First-principles data

3C-carborundum in F-43m, no. 216, C on the Si site adjacent to a substitutional O impurity at the C site, 3C polytype, charge +1, spin 1/2, about C3v symmetry, nucleus: C with 3 C at 1.56 Å, part of the defect and with the most spin
functional: r2SCAN on HSE06 geometries
remark: in a test radical the isotropic part was over 25% off the all-electron value
carbon-13 contact hyperfine coupling: 120 MHz
¹³C anisotropic hyperfine parameter b (A∥ = a + 2b): 48.0 MHz

cubic diamond (carbon), substitutional Mo impurity, charge -1, spin 1/2, about D2d symmetry, nucleus: C with 4 C at 1.50 to 1.56 Å, 2.57 Å from the atom with the most spin, mean of 4 alike
functional: HSE06 hybrid DFT
carbon-13 contact hyperfine coupling: 47.9 MHz
¹³C anisotropic hyperfine parameter b (A∥ = a + 2b): 2.24 MHz
∫(ρ↑ − ρ↓) dV over the atom's Voronoi cell: 0.021 electrons
atomic s spin population ρ_s (PAW sphere): 0.006 electrons
spin-up minus spin-down p occupation in the atom's PAW sphere: 0.010 electrons